DFT (r2SCAN) gives the (Ga_Zr–C_O) defect complex in monoclinic ZrO2 (P21/c) (C1-symmetric defect at the 3-fold O site, q = +1) (remark: the structure may be metastable in r2SCAN) an average distance between the defect C atom and 2 neighboring O atoms of 1.432 Å and a net μ_spin of 0 μB.